First-principles data

Ba3SrIr2O9 [P-3m1] by DFT-PBEsol -> electronic DOS in a window of about ±0.4 eV centered on the Fermi energy 0.479 states/eV per atom, electron spin polarization in an energy window around E_F -2.74 %, highest spin magnetic moment among all atomic sites 1.051 μ_B